| formula | method | Ga-H distance (new bond in the first product) [Å] | Ga-H Mayer bond order (new bond in the first product) | Hirshfeld charge on the Ga in the first product [e] | B-F distance (new bond in the second product) [Å] | B-F Mayer bond order (new bond in the second product) | Hirshfeld charge on the B in the second product [e] |
|---|---|---|---|---|---|---|---|
| metathesis reaction GaH2F + BH3 → GaH3 + BH2F in the gas phase | ωB97X-D3(BJ) | 1.57 | 0.96 | 0.40 | 1.32 | 1.21 | 0.26 |